DFT results

perovskite BaZrO3 with 1 In for Zr and 1 Ta for Zr in 8 formula units, lowest arrangement found, stress-free, space group P-1, pseudocubic axes a ≤ b ≤ c; PBEsol on r2SCAN+rVV10 geometries (remark: not checked against measurements; its symmetry isn't settled); average a-axis dynamical effective charge of barium 2.76 e; average Born dynamical charge of Ba along b 2.76 e; mean Born effective charge Z*cc of Ba 2.77 e; average a-axis dynamical effective charge of zirconium 6.05 e; average Born dynamical charge of Zr along b 6.05 e; mean Born effective charge Z*cc of Zr 6.09 e
hexagonal BN, Mg incorporated on the B sublattice (MgB), at the measured lattice, charge +1, spin 1, about C3v symmetry, nucleus: B with 3 N at 1.44 to 1.45 Å, 2.78 Å from the atom with the most spin, mean of 3 alike; r2SCAN on HSE06 geometries (remark: in a test radical the isotropic part was over 25% off the all-electron value); isotropic component of the boron-11 hyperfine interaction -1.49 MHz; A_dip(¹¹B) (A∥ = A_iso + 2A_dip) 0.39 MHz